{"formula": "Sr6Ag5Zn", "sg": "Cmmm, no. 65", "xc": "r2SCAN", "minimum strontium–silver bond distance d_min [Å]": 3.35, "minimum strontium–zinc bond distance d_min [Å]": 3.36}